Simulation summary

- AgBiF4 (P4/mmm, tetragonal): DFT (PBEsol) (remark: doubtful) m_h* (harmonic average over directions) 4.674 m₀
- MgGePAs (I2_12_12_1, orthorhombic): r2SCAN meta-GGA m_h* (harmonic average over directions) 0.259 m₀
- Zn5S4Te (I-4, tetragonal): AM05 m_h* (harmonic average over directions) 0.360 m₀
- LiAgAl2S4 (I-42m): DFT (PBEsol) (remark: doubtful) m_h* (harmonic average over directions) 1.141 m₀
- KICl (Cm): DFT (PBEsol) (remark: doubtful) m_h* (harmonic average over directions) 1.343 m₀
- MgZn3Si2S8 (R-3m, rhombohedral): DFT (PBEsol) m_h* (harmonic average over directions) 0.504 m₀, Voigt–Reuss–Hill shear modulus 37.43 GPa, E_Hill 98.68 GPa, highest Γ-point phonon frequency of the simulation cell 449.6 cm-1, mixing energy relative to Mg2SiS4 and Zn2SiS4 in the Fd-3m structure 3.138 meV/atom, isotropic Poisson ratio (VRH) 0.318
- Si6Sn2CGe3 (Fmm2): HSE12s m_h* (harmonic average over directions) 0.285 m₀, Voigt–Reuss–Hill shear modulus 50.25 GPa, E_Hill 125.2 GPa, highest Γ-point phonon frequency of the simulation cell 693.5 cm-1, mixing energy relative to Si2CGe and Si2SnGe in the Fmm2 structure 42.13 meV/atom, isotropic Poisson ratio (VRH) 0.245
- SnSi2P3 (P1): r2SCAN+rVV10 m_h* (harmonic average over directions) 0.368 m₀, highest Γ-point phonon frequency of the simulation cell 515.6 cm-1, mixing energy relative to SnP and SiP in the R3m structure 21.27 meV/atom
- Al7NP3As3 (R3m, rhombohedral): MS0 m_h* (harmonic average over directions) 0.366 m₀
- Cs3SO4F (P-43m, cubic): mBJ (remark: doubtful) m_h* (harmonic average over directions) 4.445 m₀
- TaS2IBr (P-1, triclinic): r2SCAN+D3(BJ) (remark: doubtful) m_h* (harmonic average over directions) 1.702 m₀
- MgBe5S2Te4 (P3m1, trigonal): r2SCAN meta-GGA m_h* (harmonic average over directions) 0.449 m₀
- Li3YP2 (P-3m1, trigonal): mBEEF m_h* (harmonic average over directions) 0.351 m₀
- Zr3PtS3Se5 (P3m1, trigonal): vdW-DF2 (remark: doubtful: the gap is so narrow that the bands may be inverted) m_h* (harmonic average over directions) 0.303 m₀
- LaMnBiO6 (P312, trigonal): r2SCAN+rVV10 (remark: not the ground state; doubtful) m_h* (harmonic average over directions) 3.655 m₀
- Ag2ZnSiSSe3 (Cm, monoclinic): r2SCAN meta-GGA (remark: doubtful) m_h* (harmonic average over directions) 0.786 m₀
- MgSeO (P213): DFT (PBEsol) m_h* (harmonic average over directions) 1.198 m₀, Voigt–Reuss–Hill shear modulus 44.06 GPa, E_Hill 112.7 GPa, highest Γ-point phonon frequency of the simulation cell 536.4 cm-1, isotropic Poisson ratio (VRH) 0.279, isotropic aggregate V_P 5.653 km s⁻¹
- Rb2PbSe2O8 (R-3m, rhombohedral): EV93 m_h* (harmonic average over directions) 2.989 m₀
- Li2CdGeSe2Te2 (Fmm2, orthorhombic): EV93 (remark: doubtful) m_h* (harmonic average over directions) 0.804 m₀
- Zr3Se2SH3Cl3 (Cm, monoclinic): DFT-LDA m_h* (harmonic average over directions) 0.734 m₀
- Cs2ThPbS4 (P2/m): MS0 (remark: doubtful) m_h* (harmonic average over directions) 0.602 m₀
- Sc4Pt4BiSb3 (P-43m, cubic): BEEF-vdW (remark: doubtful: the gap is so narrow that the bands may be inverted) m_h* (harmonic average over directions) 0.109 m₀
- CsNaS2 (Imm2, orthorhombic): DFT (PBEsol) (remark: doubtful: two programs disagree under PBEsol) m_h* (harmonic average over directions) 1.997 m₀
- Cd2Mg2S3Se (R3m, rhombohedral): r2SCAN meta-GGA m_h* (harmonic average over directions) 0.514 m₀
- BaCaZnAs2 (Cmc2_1, orthorhombic): DFT (PBEsol) m_h* (harmonic average over directions) 0.249 m₀, highest Γ-point phonon frequency of the simulation cell 247.2 cm-1
- In5GaP5As (P3m1, trigonal): r2SCAN meta-GGA m_h* (harmonic average over directions) 0.179 m₀
- Au2CdSiSe3Te (Cm, monoclinic): r2SCAN meta-GGA m_h* (harmonic average over directions) 0.413 m₀, highest Γ-point phonon frequency of the simulation cell 411.7 cm-1
- CaInAlTe4 (P4/nbm, tetragonal): r2SCAN+D4 m_h* (harmonic average over directions) 0.515 m₀, highest Γ-point phonon frequency of the simulation cell 330.7 cm-1
- ZrSi3C4 (Amm2): MVS m_h* (harmonic average over directions) 1.271 m₀
- Na2K2SSe (P4mm, tetragonal): r2SCAN+rVV10 (remark: doubtful) m_h* (harmonic average over directions) 1.731 m₀
- LuAuO2 (R-3m): r2SCAN meta-GGA (remark: doubtful: two programs disagree under PBEsol) m_h* (harmonic average over directions) 0.522 m₀
- Sc2S2Se (Immm, orthorhombic): DFT-LDA m_h* (harmonic average over directions) 0.290 m₀